Within r2SCAN+rVV10, YbTe (Fm-3m) is found to have an unscreened plasma frequency of 1.24 eV, a root mean square (RMS) electron velocity on the Fermi surface of 2.17 ×10⁵ m/s and a bulk resistivity × electron mean free path of 92.8 ×10⁻¹⁶ Ω m².
orthorhombic YPdGa4 (Cmcm) was studied in r²SCAN, where its unscreened plasma frequency equals 4.56 eV, its root mean square (RMS) electron velocity on the Fermi surface equals 7.24 ×10⁵ m/s, its bulk resistivity × electron mean free path equals 18.5 ×10⁻¹⁶ Ω m², its ω_p,min equals 3.58 eV, its largest intraband plasma frequency equals 5.34 eV and its resistivity scaling figure of merit ρλ for the best axis equals 14.2 ×10⁻¹⁶ Ω m².
Within r²SCAN, orthorhombic ZrIr6Zn5 (Cmmm) is found to have an unscreened plasma frequency of 5.53 eV, a root mean square (RMS) electron velocity on the Fermi surface of 6.62 ×10⁵ m/s, a bulk resistivity × electron mean free path of 11.2 ×10⁻¹⁶ Ω m², an ω_p,min of 5.14 eV, a largest intraband plasma frequency of 6.03 eV and a resistivity scaling figure of merit ρλ for the best axis of 9.82 ×10⁻¹⁶ Ω m².
Within r²SCAN, monoclinic Mg2Pd2Au3 (C2/m) is found to have an unscreened plasma frequency of 6.15 eV, a root mean square (RMS) electron velocity on the Fermi surface of 8.87 ×10⁵ m/s, a bulk resistivity × electron mean free path of 11.9 ×10⁻¹⁶ Ω m², an ω_p,min of 5.64 eV, a largest intraband plasma frequency of 6.85 eV and a resistivity scaling figure of merit ρλ for the best axis of 9.84 ×10⁻¹⁶ Ω m².
Within r²SCAN, rhombohedral Fe3Rh4Zn (R-3m) is found to have an unscreened plasma frequency of 4.40 eV, a root mean square (RMS) electron velocity on the Fermi surface of 5.73 ×10⁵ m/s, a bulk resistivity × electron mean free path of 23.1 ×10⁻¹⁶ Ω m², an ω_p,min of 4.38 eV, a largest intraband plasma frequency of 4.40 eV and a resistivity scaling figure of merit ρλ for the best axis of 21.5 ×10⁻¹⁶ Ω m².
Within r²SCAN, HfZrTiNiPd3As4 (Pm) is found to have an unscreened plasma frequency of 0.93 eV, a root mean square (RMS) electron velocity on the Fermi surface of 2.44 ×10⁵ m/s, a bulk resistivity × electron mean free path of 149 ×10⁻¹⁶ Ω m², an ω_p,min of 0.73 eV, a largest intraband plasma frequency of 1.09 eV and a resistivity scaling figure of merit ρλ for the best axis of 105 ×10⁻¹⁶ Ω m².
rhombohedral Sc4IrAu2Zn (R-3m) was studied in r²SCAN, where its unscreened plasma frequency equals 4.40 eV, its root mean square (RMS) electron velocity on the Fermi surface equals 4.70 ×10⁵ m/s, its bulk resistivity × electron mean free path equals 12.5 ×10⁻¹⁶ Ω m², its ω_p,min equals 3.95 eV, its largest intraband plasma frequency equals 4.61 eV and its resistivity scaling figure of merit ρλ for the best axis equals 11.4 ×10⁻¹⁶ Ω m².
Y7Sc (Fm-3m) was studied in r²SCAN, where its unscreened plasma frequency equals 2.31 eV, its root mean square (RMS) electron velocity on the Fermi surface equals 2.27 ×10⁵ m/s and its bulk resistivity × electron mean free path equals 21.9 ×10⁻¹⁶ Ω m².
orthorhombic LaYCuSi3 (Fmmm) was studied in r²SCAN, where its unscreened plasma frequency equals 2.68 eV, its root mean square (RMS) electron velocity on the Fermi surface equals 4.29 ×10⁵ m/s, its bulk resistivity × electron mean free path equals 32.0 ×10⁻¹⁶ Ω m², its ω_p,min equals 2.51 eV, its largest intraband plasma frequency equals 2.77 eV and its resistivity scaling figure of merit ρλ for the best axis equals 30.5 ×10⁻¹⁶ Ω m².
orthorhombic TiPd5Au6 (Cmmm) was studied in r²SCAN, where its unscreened plasma frequency equals 3.88 eV, its root mean square (RMS) electron velocity on the Fermi surface equals 4.60 ×10⁵ m/s, its bulk resistivity × electron mean free path equals 16.8 ×10⁻¹⁶ Ω m², its ω_p,min equals 3.32 eV, its largest intraband plasma frequency equals 4.19 eV and its resistivity scaling figure of merit ρλ for the best axis equals 14.8 ×10⁻¹⁶ Ω m².
Within r2SCAN+rVV10, monoclinic RhAuBi6 (C2/m) is found to have an unscreened plasma frequency of 3.15 eV, a root mean square (RMS) electron velocity on the Fermi surface of 4.62 ×10⁵ m/s, a bulk resistivity × electron mean free path of 25.5 ×10⁻¹⁶ Ω m², an ω_p,min of 3.06 eV, a largest intraband plasma frequency of 3.30 eV and a resistivity scaling figure of merit ρλ for the best axis of 23.1 ×10⁻¹⁶ Ω m².
Within r²SCAN, tetragonal Y5Sc4Pd4 (I4/m) is found to have an unscreened plasma frequency of 1.43 eV, a root mean square (RMS) electron velocity on the Fermi surface of 1.40 ×10⁵ m/s, a bulk resistivity × electron mean free path of 36.9 ×10⁻¹⁶ Ω m², an ω_p,min of 0.90 eV, a largest intraband plasma frequency of 2.12 eV and a resistivity scaling figure of merit ρλ for the best axis of 17.6 ×10⁻¹⁶ Ω m².
Within r²SCAN, HfPdAg (P4/nmm) is found to have an unscreened plasma frequency of 4.13 eV, a root mean square (RMS) electron velocity on the Fermi surface of 6.23 ×10⁵ m/s, a bulk resistivity × electron mean free path of 18.3 ×10⁻¹⁶ Ω m², an ω_p,min of 3.41 eV, a largest intraband plasma frequency of 4.45 eV and a resistivity scaling figure of merit ρλ for the best axis of 15.5 ×10⁻¹⁶ Ω m².
Within r²SCAN, orthorhombic PdPtGe2 (Pmc21) is found to have an unscreened plasma frequency of 4.64 eV, a root mean square (RMS) electron velocity on the Fermi surface of 7.19 ×10⁵ m/s, a bulk resistivity × electron mean free path of 17.3 ×10⁻¹⁶ Ω m², an ω_p,min of 4.08 eV, a largest intraband plasma frequency of 4.93 eV and a resistivity scaling figure of merit ρλ for the best axis of 15.2 ×10⁻¹⁶ Ω m².
tetragonal Zr4PdZn3 (P4/mmm) was studied in r²SCAN, where its unscreened plasma frequency equals 2.80 eV, its root mean square (RMS) electron velocity on the Fermi surface equals 3.37 ×10⁵ m/s, its bulk resistivity × electron mean free path equals 23.1 ×10⁻¹⁶ Ω m², its ω_p,min equals 2.02 eV, its largest intraband plasma frequency equals 3.12 eV and its resistivity scaling figure of merit ρλ for the best axis equals 19.1 ×10⁻¹⁶ Ω m².
orthorhombic Co2Rh3Pt2 (Cmmm) was studied in r²SCAN, where its unscreened plasma frequency equals 5.28 eV, its root mean square (RMS) electron velocity on the Fermi surface equals 3.91 ×10⁵ m/s, its bulk resistivity × electron mean free path equals 7.57 ×10⁻¹⁶ Ω m², its ω_p,min equals 2.04 eV, its largest intraband plasma frequency equals 6.32 eV and its resistivity scaling figure of merit ρλ for the best axis equals 5.29 ×10⁻¹⁶ Ω m².